* Zn2As2O7 (space group C2/m, monoclinic): r²SCAN+rVV10 enthalpy of formation -1.5 eV atom⁻¹
* actinium nickel oxide Ac2Ni2O5 (space group P4/mmm, tetragonal): r²SCAN+U enthalpy of formation -2.5 eV atom⁻¹
* CoAlSb2Se6 (space group Pmc21): r²SCAN+rVV10 enthalpy of formation -0.5 eV atom⁻¹
* LiSnF3 (space group R-3): HSE06+D3 enthalpy of formation -2.6 eV atom⁻¹
* LaSbTe (space group Pnma, orthorhombic): DFT (r2SCAN) enthalpy of formation -1.5 eV atom⁻¹
* MgTa2B4C (space group P63/mmc): DFT (r2SCAN) enthalpy of formation -0.6 eV atom⁻¹
* potassium cadmium tin arsenide K4Cd2SnAs4 (space group I-42m, tetragonal): DFT (r2SCAN) enthalpy of formation -0.5 eV atom⁻¹
* barium tin antimonide Ba2SnSb4 (space group P-4m2, tetragonal): DFT-PBE enthalpy of formation -0.6 eV atom⁻¹
* brezinaite (Cr3S4) (space group C2/m): DFT-PBE enthalpy of formation -0.7 eV atom⁻¹ [lab value: formation enthalpy -599.2 kJ/mol (brezinaite, 298.15 K)]
* Nd2Ta2O7Cl2 (space group C2/m): hybrid DFT (HSE06) enthalpy of formation -3.1 eV atom⁻¹
* hafnium copper silicide Hf3Cu4Si4 (space group Immm, orthorhombic): DFT (r2SCAN) enthalpy of formation -0.5 eV atom⁻¹
* double perovskite Ba2LuBiO6: DFT (r2SCAN) enthalpy of formation -2.7 eV atom⁻¹
* Cs4RbBr5 (space group R-3m): HSEsol enthalpy of formation -1.9 eV atom⁻¹
* Mg2ThSe4 (space group Cccm): r²SCAN+rVV10 enthalpy of formation -1.6 eV atom⁻¹
* Si4H11Cl3 (space group P1, triclinic): r²SCAN+D4 enthalpy of formation -0.2 eV atom⁻¹
* Pb2MgWO6 (space group R3): DFT (r2SCAN) enthalpy of formation -2.1 eV atom⁻¹
* bismuth chloride BiCl3 (space group Pca21, orthorhombic): r²SCAN+D4 enthalpy of formation -1.2 eV atom⁻¹ [lab value: BiCl3 (phase not stated): formation enthalpy -0.9823 eV/atom (298 K)]
* CuMg2Ni3O6 (space group Cm): DFT (r2SCAN) enthalpy of formation -1.7 eV atom⁻¹
* rocksalt EuS (space group Fm-3m, cubic): r²SCAN+rVV10 enthalpy of formation -2.5 eV atom⁻¹ [lab value: formation enthalpy -106.7 kcal/mol, or -2.313 eV/atom (298 K)]
* intermetallic Ba2CdBi2 (space group Ibam, orthorhombic): r²SCAN+rVV10 enthalpy of formation -0.9 eV atom⁻¹
* rubidium lithium zinc sulfide RbLiZn3S4 (space group I-4m2, tetragonal): HSEsol enthalpy of formation -1.0 eV atom⁻¹
* Pb2Cl3F (space group Cc): hybrid DFT (HSE06) enthalpy of formation -1.5 eV atom⁻¹
* Bi9O8Cl11 (space group P-1, triclinic), without spin polarization: r²SCAN+rVV10 enthalpy of formation -1.4 eV atom⁻¹
* barium ruthenium hydride Ba2RuH4 (space group P42/mnm, tetragonal): r²SCANh enthalpy of formation -0.6 eV atom⁻¹
* La3SbSe2 (space group I4/mmm, tetragonal): r²SCAN+rVV10 enthalpy of formation -2.0 eV atom⁻¹
* KAuO (space group I4/mmm): r²SCAN+rVV10 enthalpy of formation -0.9 eV atom⁻¹
* Fe2Br3Cl3 (space group R32, rhombohedral): r²SCAN+U+rVV10 enthalpy of formation -0.8 eV atom⁻¹
* TlLaO2Cl2 (space group P4mm, tetragonal): r²SCAN+rVV10 enthalpy of formation -2.1 eV atom⁻¹
* V9O8F2 (space group R-3m): r²SCAN+rVV10 enthalpy of formation -2.4 eV atom⁻¹
* intermetallic Na3Pd4Tl2 (space group Immm, orthorhombic): DFT (r2SCAN) enthalpy of formation -0.2 eV atom⁻¹
* TiMo4B15 (space group P-62m): DFT-PBE enthalpy of formation -0.1 eV atom⁻¹
* intermetallic MgAu4Sn5 (space group R3m, rhombohedral): DFT (r2SCAN) enthalpy of formation -0.2 eV atom⁻¹